{"compound": "chain-C6 adsorbed on Al-terminated Al3Ta(110)", "system": "chain-C6: a chain of bare carbon atoms", "method": "r²SCAN+rVV10//rev-vdW-DF2", "remark": "the same calculation in rev-vdW-DF2 missed its lab check", "formation energy relative to CH4(g) and H2(g) [eV]": 12.37}
{"compound": "W(CH3)2(a) → W(CH2)(CH3)(a) + H(a) on the Si-terminated (112) face of the tetragonal polymorph of WSi2", "method": "r²SCAN+rVV10//rev-vdW-DF2", "remark": "this method puts whole depositions too far uphill", "reaction energy relative to isolated adsorbed species, without coadsorbate interactions [eV]": -0.32}
{"compound": "Cu", "space_group": "Fm-3m", "system": "Ti-Cl pair (Ti on Cu's site and Cl on Cu's site), 108-site supercell", "method": "RPBE on rescaled r²SCAN geometries", "remark": "the same calculation in r2SCAN missed its lab check on indium's pairs in Cu and Ag", "binding energy of the lowest-energy configuration found (positive = attractive) [eV]": 0.249}
{"compound": "titanium self-diffusion along the symmetric [1-210] tilt grain boundary on the (10-11) plane in hcp Ti", "method": "r²SCAN", "remark": "this method missed its lab check; not relaxed in its magnetic state", "VFE of Ti [eV]": 1.43}
{"compound": "fluorinated α-Al2O3(0001), with 15.3 F per nm²", "system": "reaction Al(C2H5)* + F* + C2H6(g) → Al(C2H5)2* + HF(g) at a top Al atom (originally bonded to 3 O and 3 F), 1.37 nm² cell", "method": "r²SCAN+rVV10", "remark": "not checked against measurements", "ΔE of ligand uptake [eV]": 3.58}
{"compound": "Si(100)-(2×1), with one OH and one H on each dimer, and every OH on the same side of the row", "system": "reaction O-[C3H9Si]* + Ru(EtCp)2 → O-Ru(EtCp)* + [C3H9Si]EtCp (Ru(EtCp)2 = bis(ethylcyclopentadienyl)ruthenium) at a full inhibitor layer of (dimethylamino)trimethylsilane (bound by SiMe3(NMe2) + H* → SiC3H9* + C2H7N; 3.4 per nm²), less one molecule per cell,, 1.18 nm² cell, gas at 10 Pa", "method": "transition-state theory on r²SCAN+rVV10", "remark": "not checked against measurements; from a constrained structure, not a true saddle; the final products' energy is unknown; with estimated vibrations", "log10(net TOF / s⁻¹) at 150 °C, without competing reactions": -53.0, "log10(net TOF / s⁻¹) at 250 °C, without competing reactions": -43.5, "log10(net TOF / s⁻¹) at 350 °C, without competing reactions": -37.0}
{"compound": "a-InGaZnO (In:Ga:Zn = 1:1:2)", "system": "18 In atoms, pristine, quenched model 2", "method": "r²SCAN", "remark": "such values missed their lab check, which had only other elements; a learned potential made the glass", "mean absolute ¹¹⁵In NQCC (C_Q) over all In nuclei [MHz]": 220, "average magnitude of C_Q(¹¹⁵In) for the 11 In atoms bonded to 5 O [MHz]": 212, "average magnitude of C_Q(¹¹⁵In) for the 7 In atoms bonded to 6 O [MHz]": 233}
{"compound": "the reaction CH3C(CH)(CH2)NH2* → CH3C(C)(CH2)NH2* + H* on Mo/N-terminated β-Mo2N(001)", "method": "rev-vdW-DF2", "remark": "not checked against measurements", "reaction energy relative to isolated adsorbed species, without coadsorbate interactions [eV]": -0.25}
{"compound": "gaseous CBr3I", "system": "name: tribromoiodomethane", "method": "B2GP-PLYP-D3(BJ)//ωB97X-D3(BJ)", "remark": "not checked against measurements; the ion is at best metastable", "ionization energy (adiabatic, cation rearranged) [eV]": 9.43}
{"compound": "the reaction CH3C(CH)CC(CH)CH3* + O* → CH3C(C)CC(CH)CH3* + OH* on Ru(10-11)", "method": "RPBE//rev-vdW-DF2", "remark": "not checked against measurements", "reaction energy relative to isolated adsorbed species, without coadsorbate interactions [eV]": 0.36}
{"compound": "one Y atom on free-standing monolayer 1H-MoS2 with a vacancy of one Mo and three of its S neighbours (cut from the upper face)", "method": "r²SCAN+rVV10", "remark": "this method missed its lab check", "E_ads at the most favorable site, referenced to the isolated atom, positive for binding [eV]": 6.76, "transition-state energy for penetration relative to the free atom [eV]": -6.07, "energy of the Y atom at its global minimum site, bulk Y as reference [eV]": -2.43, "formation energy of the pass-through transition state, referenced to bulk Y [eV]": -1.74, "energy at the global minimum site vs. adatom on the pristine sheet [eV]": -4.12, "energy difference between the penetration transition state and an adatom on the pristine sheet, positive if the transition state is higher [eV]": -3.43}
{"compound": "cubic Al1 Pt1", "space_group": "P213", "system": "O_{i} defect", "method": "RPBE", "remark": "not checked against measurements", "formation energy above that of the most favorable O site, at the Pt-rich extreme where the formation energy of a native defect falls to zero [eV]": 0.10, "formation energy above that of the most favorable O site, at the Al-rich extreme where the formation energy of a native defect falls to zero [eV]": 1.87, "ΔEf relative to the most stable O site (midpoint chemical potentials) [eV]": 0.98}
{"compound": "an interstitial N2 molecule in amorphous In-Ga-Zn oxide (In:Ga:Zn = 2:1:1)", "system": "at a site beside a void where it rests at charge 0 as an N2 molecule, with N bonded to no metal, and N bonded to no metal, Fermi level at the conduction band minimum, against N2 gas", "method": "HISS", "remark": "a learned potential made the glass; not checked against measurements; without dispersion; one site in one model", "formation energy in charge state 0 [eV]": 1.11}
{"compound": "cubic Al3Sc (scandium trialuminide)", "space_group": "Pm-3m", "system": "Co_{Al} defect", "method": "PBEsol on r²SCAN geometries", "local magnetic moment on Co [μ_B]": 0.0}
{"compound": "the gas-phase ligand exchange WOCl4 + Al(CH3)3 → WO(CH3)Cl3 + Al(CH3)2Cl", "method": "r²SCAN-D4//ωB97X-D3(BJ)", "remark": "not checked against measurements", "enthalpy of reaction at 298 K [kJ/mol]": -64.6}
{"compound": "SnO2 (P42/mnm) with Bi on 6.25% of the Sn sites (1.7×10²¹ cm⁻³)", "system": "periodic array of neutral dopants, at the undoped r2SCAN lattice, site symmetry mmm", "method": "r²SCAN", "remark": "not checked against measurements", "⟨dNN⟩ around Bi [Å]": 2.171, "distance from Bi to its closest neighboring atom [Å]": 2.157, "largest first-shell Bi–neighbor separation [Å]": 2.178, "shift of Bi away from its nominal lattice site [Å]": 0.00, "net magnetisation per impurity atom [μ_B]": 0.93, "mean bond distance between the atom to be replaced and its first neighbours in the perfect host crystal [Å]": 2.064}